DFT results

The (110) surface plane of ZrPdAg in I4mm, tetragonal (9.8 Å slab) was studied in mBEEF, where its density of states within about 0.2 eV of the Fermi energy equals 0.568 states/eV per atom. Within r2SCAN meta-GGA, the (11-20) surface plane of Ag2Cu5 in R-3m, rhombohedral (6.7 Å slab) (remark: doubtful) is found to have a density of states within about 0.2 eV of the Fermi energy of 0.320 states/eV per atom. The (110) surface plane of La4PdAg3 in P4/mmm, tetragonal (5.3 Å slab) was studied in r2SCAN meta-GGA, where its density of states within about 0.2 eV of the Fermi energy equals 1.274 states/eV per atom. Within r2SCAN meta-GGA, the (001) surface plane of PdAg2 in Pnma, orthorhombic (18.1 Å slab) is found to have a density of states within about 0.2 eV of the Fermi energy of 0.304 states/eV per atom. The (111) surface of AuCu3-type YTl3 in Pm-3m (10.8 Å film) was studied in DFT (PBEsol) (remark: doubtful), where its density of states within about 0.2 eV of the Fermi energy equals 0.629 states/eV per atom. The (001) surface plane of Pd6CuAl2 in Fmmm, orthorhombic (12.1 Å slab) was studied in HSE06 hybrid DFT, where its density of states within about 0.2 eV of the Fermi energy equals 0.213 states/eV per atom. Within AM05, the (101) surface of Ba5Mg4In4 in C2/m (9.4 Å film) (remark: doubtful: the cells may differ in a second way, such as a distortion that only some of them made, so their differences needn't come from the stated change) is found to have a density of states within about 0.2 eV of the Fermi energy of 0.599 states/eV per atom. Nb4W5Mo in P4/mmm was studied in optPBE-vdW, where its density of states within about 0.2 eV of the Fermi energy equals 0.514 states/eV per atom.